DFT results

When willemite-II silicon nitride (space group I-43d) is calculated with DFT-LDA (remark: doubtful: it includes the strain energy of another functional's geometry), the energy relative to the P63/m structure is 79.19 meV/atom.